At the RPBE on rescaled r2SCAN geometries level, cleavage along a (111) plane doped with In at Cu sites in Cu [#225] (1 In per primitive in-plane unit cell (planar density 18.09 × 10¹⁴ cm⁻²), electrically neutral cell, fracture plane between layers originally 2.06 Å apart) (remark: the same calculation in r2SCAN missed its lab check) shows a segregation energy per In atom from the bulk to the relaxed fracture surface (negative for an embrittler) of -0.53 eV and a relative change in relaxed cleavage energy compared with the pristine crystal of -65.7 %.